Simulation summary

cubic BaZrO3 (Pm-3m), P substituting for O, 16.7% P by hybrid DFT (HSE06) -> calculated largest energy gap near the Fermi level 1.409 eV, calculated energy of the lowest unoccupied state relative to the highest occupied state 0.000 eV [measured: undoped BaZrO3 (cubic perovskite, Pm-3m): band gap = 5.3 eV]